ωB97M-V/SMD//B3LYP-D4 with no outer waters predicts that [Sn(OH)2(H2O)4]²⁺(aq) (octahedral, singlet) has a Wiberg bond index (WBI) between Sn and the hydroxo ligand of 0.71, a lowest Wiberg index between tin and an aqua ligand of 0.34 and a maximum Sn–OH₂ Wiberg bond index of 0.36.